First-principles data

r2SCAN gives YNa<sub>2</sub>AsO<sub>4</sub> in P2/m, #10 a median energy of the optical transitions of 6.555 eV.
r2SCAN gives ZnNbVO6 in Cm (+2% uniaxial strain along [100], other dimensions held) (remark: doubtful) an electron effective mass of 2.45 electron masses.
PET-OMAD-S+D3(BJ) (machine-learned potential) gives ordered LiCl<sub>0.5</sub>I<sub>0.25</sub>Br<sub>0.25</sub> in I-4, #82 a lowest optical phonon at the zone centre (negative if imaginary) of 59.41 cm⁻¹.
HSE06 predicts that Fe5Pt4Ni in P4/mmm (-0.75% uniaxial strain along [001]) has a volume of 13.7 Å³ per atom.
HSE06 predicts that Sr2WTiO6 in C2/m (-1.6% uniaxial strain along [100]) has a calculated band gap of 0.00 eV.
r2SCANh gives α-Mg2V2O7 in P21/c (-3% uniaxial strain along [010]) a calculated band gap of 4.54 eV.
r2SCAN predicts that ZnLi<sub>3</sub>Ni<sub>8</sub>Ge<sub>4</sub> in I4/mmm, #139 has a calculated band gap of 0.00 eV.
r2SCAN+D3(BJ) predicts that TiMoReS6 in Cm (+3.6% uniaxial strain along [100], other dimensions held) has a density of states within about 0.2 eV of the Fermi level of 0.168 states/eV per atom, an energy relative to the unstrained cell of 3.978 meV/atom and a uniaxial stress, positive in tension of 2.055 GPa.